Q: What does HSE06 on r2SCAN geometries give for a Ga atom (with a share of the trapped electrons; neighbours O at 1.85, 1.88 and 1.90 Å; nearest metal In at 2.62 Å; 1.63 Å from the defect) at an O vacancy (charge 0; the missing O was bonded to 1 In, 1 Ga and 1 Zn; nearest metals In at 1.6 Å, Ga at 1.6 Å, Zn at 2.7 Å, Zn at 3.1 Å and Ga at 3.4 Å) in InGaZnO4 with an amorphous structure (remark: such values missed their lab check; a learned potential made the glass; the sign means little, as η is near 1)?
A: The NQCC C_Q for Ga-71 is 13.5 MHz and the electric-field-gradient (EFG) asymmetry η is 0.98.